Computed values

formula & functional & absolute value of the barrier strain [%] \\
\hline
GaP/Si₇Ge (anion first, ε = +1% in Si₇Ge) & GGA-PBEsol & 1.49 \\